4H-SiC, Si-site Sb, polytype 4H, site Si_h, q = +1, N_def = 1E20 cm^-3, carrier scattering excluded, direction-averaged by PBEsol (partly with r²SCAN force constants) + T-matrix and Boltzmann transport (remark: the same calculation in r2SCAN missed its lab check on dopants that give free carriers; the defect's scattering is probably a little low; from a small supercell, whose images affect the defect strongly) -> lattice thermal conductivity at 300 K (with only the defect's force-constant change) 357 W/(m K)